DFT-PBEsol run on Zr₄Cu (space group I4/mmm, #139) finished: phonon-limited resistivity at 300 K = 48.5 μΩ cm